PBEsol predicts that an As_{O} center (site 1 of 4) in monoclinic CuZnP₂O₇ (C2) (on 1 of 28 sublattice sites) has a substitution energy E_sub of 4.66 eV.
WC predicts that an Au_{Cu} center (6-fold site) in rhombohedral Ni₃Cu₃S₈ (R-3m) (on 1 of 6 sublattice sites) (remark: doubtful: it includes the strain energy of another functional's geometry) has a substitution energy E_sub of 0.69 eV.
r2SCAN predicts that a Ga_{Co} center (next to 8 Fe and 4 Pt) in orthorhombic Fe₆Co₃Pt₄Ni₃ (Cmmm) (on 1 of 6 sublattice sites) has a substitution energy E_sub of -0.72 eV.
r2SCAN predicts that a Zn_{Cu} center in tetragonal CuAlS₂ (P-4m2) (on 1 of 16 sublattice sites) (remark: doubtful) has a substitution energy E_sub of 1.27 eV.